Calculated properties

According to LDA, trigonal BaCuRb2 (P-3m1, #164) has a magnetization M of 0.00 Bohr magnetons per atom. At the r2SCAN+rVV10 level, rhombohedral P2Rb4Zn (R-3m, #166) shows a magnetization M of 0.00 Bohr magnetons per atom.